DFT results

With r2SCAN, we obtain for Sc<sub>2</sub>Ni<sub>3</sub>Si<sub>4</sub> (scandium nickel silicide) in Cmce a distance between the nearest nickel and silicon atoms of 2.30 Å and a distance between the nearest scandium and silicon atoms of 2.76 Å.